DFT results

1. lanthanum yttrium oxide LaY3O6 in R3, (0001) plane strained biaxially by +2.4%, remaining dimensions unchanged: DFT-PBEsol electron effective mass m* 0.52 m_0
2. WO3 in Pm-3m, -3% uniaxial strain along [110]: DFT-r2SCAN (remark: doubtful) electron effective mass m* 0.26 m_0; vs lab value: unstrained WO3 (P21/c): electron mass 0.9 m_e (298 K, approximate value)
3. ScGaO3 in R3c, -2% uniaxial strain along [0001]: DFT-PBE electron effective mass m* 0.51 m_0
4. Ge5SiP6, atomically thin sheet, in-plane ε_xx = ε_yy = +4.8%: DFT-PBE (remark: doubtful) electron effective mass m* 0.26 m_0
5. GeSiN2O in Cm: GLLB-SC electron effective mass m* 0.46 m_0
6. BaHgF4 in R-3m: rev-vdW-DF2 electron effective mass m* 0.57 m_0
7. LiBiZr2O6 in C2/m: DFT (LDA) (remark: doubtful) electron effective mass m* 0.74 m_0
8. ordered InP0.8As0.2 in I-4m2: PBE+D4 electron effective mass m* 0.03 m_0